First-principles data

When a tetragonal In5P2As3(100) slab [I-4m2] (6.4 Å film) is calculated with HSE, the surface energy is 0.63 J/m².

We ran SevenNet-0 (machine-learned potential) on a tetragonal Ag4Cu(110) slab [P4/mmm] (6.1 Å film) and found that its surface energy is 0.91 J/m².

We ran r²SCAN+D3(BJ) on a tetragonal ScPdAuAg(100) slab [I-4m2] (8.0 Å film) and found that its surface energy is 1.84 J/m².

We ran r²SCAN on a tetragonal RbCaSb(100) slab [P4/nmm] (16.0 Å film) and found that its surface energy is 0.46 J/m².

We ran r²SCAN on a cubic TlAt(001) slab [Fm-3m] (14.0 Å film) and found that its surface energy is 0.10 J/m².

We ran GGA-PBEsol on the (110) surface of Na2LiRhH6 [Fm-3m] (10.2 Å film) and found that its surface energy is 0.57 J/m².

When a monoclinic Pd2Ag5(001) slab [C2/c] (3.7 Å film) is calculated with r²SCAN+SOC (remark: doubtful: it includes the strain energy of another functional's geometry), the surface energy is 1.34 J/m².

When a tetragonal HoPd2Si2(100) slab [I4/mmm] (4.1 Å film) is calculated with GGA-PBEsol (remark: doubtful), the surface energy is 1.39 J/m².

When a trigonal SrOs2O6(10-11) slab [P-31m] (3.4 Å film) is calculated with vdW-DF3-opt2 (remark: doubtful: it includes the strain energy of another functional's geometry), the surface energy is 0.83 J/m².

When a trigonal MgIr2Sn2(10-10) slab [P-3m1] (11.6 Å film) is calculated with r²SCAN, the surface energy is 1.55 J/m².

We ran PBEsol+D3 on an orthorhombic Be2CdSe3(010) slab [Fdd2] (11.6 Å film) (remark: doubtful: it includes the strain energy of another functional's geometry) and found that its surface energy is 0.75 J/m².

We ran PET-MAD-S 1.6 (machine-learned potential) on a cubic LaYAg2(110) slab [Fm-3m] (10.4 Å film) and found that its surface energy is 0.88 J/m².

We ran DFT-LDA on a cubic TaRu2Fe(110) slab [Fm-3m] (4.3 Å film) (remark: doubtful: it includes the strain energy of another functional's geometry) and found that its surface energy is 2.96 J/m².

When a rhombohedral V4Pt(10-11) slab [R-3m] (3.5 Å film) is calculated with GGA-PBEsol, the surface energy is 2.68 J/m².

We ran r²SCAN on the (110) surface of TaPd [P4/nmm] (11.6 Å film) and found that its surface energy is 2.27 J/m².

When the (10-10) surface of Ba2Pd6GaAs [R-3m] (7.6 Å film) is calculated with GGA-PBEsol, the surface energy is 0.97 J/m².